Calculated properties

CuGaP (space group Pmm2), no spin
functional: r2SCAN+rVV10
E_f: -0.31 eV/atom

tetragonal NiBSb₂ (space group #139)
functional: r2SCAN+rVV10
E_f: 0.10 eV/atom

monoclinic NbMn₃Os₂ (space group #12)
functional: r²SCAN
E_f: -0.01 eV/atom

rhombohedral Co₇Pd₂S₈ (space group #160)
functional: r²SCAN
E_f: -0.39 eV/atom

cubic GeTe₂ (space group #205)
functional: vdW-DF3-opt2
E_f: 0.01 eV/atom

TaNb4Fe4Si4 (space group I4/m)
functional: r²SCAN
E_f: -0.54 eV/atom

Fe7V3O16 (space group Cm)
functional: r2SCAN+U
E_f: -1.89 eV/atom

LiMnF4 (space group P21/c)
functional: HSE
E_f: -2.87 eV/atom

half-Heusler ScPdBi (space group F-43m)
functional: r²SCAN
E_f: -0.91 eV/atom

W5AuBi (space group Pmm2), no spin
functional: r²SCAN
E_f: 0.04 eV/atom

monoclinic UNb₃ (space group #11)
functional: r²SCAN
E_f: 0.01 eV/atom

orthorhombic CuInAlTe₄ (space group #20)
functional: r2SCAN+rVV10
E_f: -0.36 eV/atom